DFT results

## clean Ru(0001) surface, reaction [C6H6N]* + Ru(cymene)(chd) → [C6H6N]Ru(cymene)* + chd (Ru(cymene)(chd) = (1,3-cyclohexadiene)(p-cymene)ruthenium) at a full inhibitor layer of aniline (bound by aniline → C6H6N* + ½ H2; 1.9 per nm²), less one molecule per cell,, slab cell with a surface area of 1.57 nm²
r2SCAN+rVV10 results
remark: not checked against measurements; the separated products may be too high
reaction energy (from the separated reactants to the separated products): -1.00 eV

## reaction Mo((CH3)3CN)(N(CH3)2)2* → Mo(N(CH3)2)2* + (CH3)3CN* on Mo(321)
optB88-vdW//rev-vdW-DF2 results
remark: this method puts whole depositions too far uphill
reaction energy (each species adsorbed separately): -0.76 eV

## dissociation of H from adsorbed BH2OC(CH3)(CHC(CH3)(O)), leaving BHOC(CH3)(CHC(CH3)(O))* with H* also adsorbed, at Rh(211)
optB88-vdW//rev-vdW-DF2 results
remark: not checked against measurements; a bond is so stretched that an adsorbate may be little more than its pieces
reaction energy (each species adsorbed separately): -0.18 eV